Computed values

tetragonal Ti₆CuNi [P4/mmm] by vdW-DF-cx → density of states within about 0.4 eV of the Fermi level 1.141 states/eV per atom
Cu2WO4 [P-1], Ca substituting for Cu (site 1 of 5), 1 in 8 by DFT-HSE06 (remark: doubtful: the result may have an error that comes from the set-up or the analysis) → largest spin moment on one atom 0.374 μB
HfPdZn4 [P4/mmm], neutral Pd-on-Zn antisite (13-fold site), 24-atom cell, from the pure elements by SevenNet-l3i5 (machine-learned potential) (remark: doubtful: it relaxed to a cell whose proportions differ from the given one's by over 8%) → defect formation energy -0.96 eV
Au5Sn4 [I4/m], (101) surface, 11.3 Å film by DFT-HSE06 (remark: doubtful: it includes the strain energy of another functional's geometry) → surface energy 0.44 J/m2
monoclinic Hf₂ZrTaS₈ [P2/m], neutral missing sulfur atom (v(S)) (site 3 of 4), 24-atom host supercell, chemical potentials taken from the elemental phases by DFT-r2SCAN (remark: doubtful: it includes the strain energy of another functional's geometry) → defect formation energy 4.30 eV
tetragonal ordered LiMg₀.₂₅Zn₀.₂₅Cd₀.₅As [I4̄2m] by DFT-PBEsol → volume 19.2 Å³/atom
LaTa2Ru3 [P4/mmm] by DFT-r2SCAN → density of states within about 0.2 eV of the Fermi level 0.634 states/eV per atom
rhombohedral Y₂Co₃Rh [R3̄m] by DFT-r2SCAN (remark: not the ground state; doubtful) → shear modulus (Hill average) 36.39 GPa, Young's modulus (Hill average) 99.28 GPa, elastic constant C11 197.7 GPa, elastic constant C12 115.3 GPa, elastic constant C13 80.12 GPa, elastic constant C33 163.3 GPa
tetragonal Cs₂SrMgBi₂ [P4̄m2], neutral bismuth self-interstitial (Biᵢ), 24-atom host supercell by DFT-r2SCAN → net spin moment of the cell 1 μB, largest spin moment on one atom 0.187 μB
CuCo2As2O8 [P-1], (001) surface, 12.4 Å film by DFT-PBEsol → largest spin moment on one atom 2.578 μB
trigonal HfP₂O₆F₂ [P3̄m1] by r²SCAN+D3(BJ)-ATM (remark: doubtful) → hole mass (harmonic mean over directions) 2.243 m_e
orthorhombic SrLaAuSTe₂(010) surface [Cmcm], t_film = 14.4 Å by DFT-HSE06 → mean distance to the nearest neighbour 2.779 Å, distance between the film's outermost nuclei 12.59 Å, shortest distance between two atoms 2.679 Å
chalcopyrite lithium aluminum telluride(110) surface, t_film = 11.2 Å by HISS (remark: doubtful: it includes the strain energy of another functional's geometry) → surface energy 0.40 J/m2
tetragonal Mg₂ZnN₂(110) surface [I4/mmm], t_film = 11.1 Å by DFT (LDA) (remark: doubtful: the cell isn't fully relaxed) → electron affinity 3.65 eV
rhombohedral Na₂SrSnCl₆ [R3], neutral missing sodium atom (v(Na)) (site 1 of 2), 30-atom host supercell, chemical potentials taken from the elemental phases by PET-OMat-S (machine-learned potential) → defect formation energy 3.34 eV
tetragonal Sc₂TiZnN [P4/mmm] by DFT-r2SCAN → density of states within about 0.4 eV of the Fermi level 0.507 states/eV per atom